Computed values

We ran MACE-MPA-0 (machine-learned potential) on ScInSSe (R3m) and found that its formation energy from the elements is -1.2 eV/atom.
When rock-salt HfC (Fm-3m) is calculated with PBEsol, the formation energy from the elements is -1.0 eV/atom. When it is measured, the formation enthalpy is -55 kcal/mol (cubic face-centered).